First-principles data

When a vacancy–copper defect pair (V_{Zn}–Cu_{Zn}) in B4 ZnO (charge -2, spin 1/2, about Cs symmetry, nucleus: Zn with 4 O at 1.88 to 2.01 Å, 3.16 Å from the atom with the most spin, mean of 2 alike) is calculated with r²SCAN on HSE06 geometries (remark: the isotropic part lacks core polarization), the isotropic part of the zinc-67 hyperfine coupling is -5.32 MHz and the ⁶⁷Zn anisotropic hyperfine constant b (A∥ = a + 2b) is -0.67 MHz.